According to SCAN+rVV10, orthorhombic Zr₂IClBr₄ (Amm2) has a V/N of 31.9 Å3/atom.
At the DFT (LDA) level, Bi substituting for Po in La4PoTe3 (Pm-3m) (1 in 4) shows a near-Fermi-level density of states (DOS, window half-width ≈ 0.4 eV) of 0.569 states/eV per atom.
At the sX-LDA level, a (100) slab of tetragonal Cd₂HgS₂Te (I4̄m2) (8.6 Å thick layer) shows a computed direct band gap of 1.304 eV.
According to hybrid DFT (HSE06), a (100) slab of tetragonal Cs₃H₂F (I4/mmm) (10.8 Å thick layer) has an electron affinity (EA) of 0.81 eV.
At the hybrid DFT (HSE06) level, a (101̄1) slab of rhombohedral MnPt₂Sn₄ (R3̄m) (11.1 Å thick layer) (remark: doubtful: it includes the strain energy of another functional's geometry) shows a γ_surf of 0.79 J m-2.
According to DFT (r2SCAN), Zr3TaC2N2 (R-3m) has a lattice parameter a of 3.240 Å and a c of 31.77 Å.
At the DFT (r2SCAN) level, tetragonal BaMn₂PAs (I4mm) shows a near-E_F spin polarization of 6.11 % and a maximum site-projected spin moment of 2.957 Bohr magnetons.
At the r2SCAN+rVV10 level, Cu-site Pd in rhombohedral BaNiCu₂ (R3̄m) (1 out of 16) shows a near-Fermi-level density of states (DOS, window half-width ≈ 0.4 eV) of 0.591 states/eV per atom.